Simulation summary

TM predicts that BaSrAs4F16 (#12) (remark: doubtful: it includes the strain energy of another functional's geometry) has a mixing enthalpy with respect to C2/m BaAs2F8 and C2/m SrAs2F8 of 11.05 meV/atom.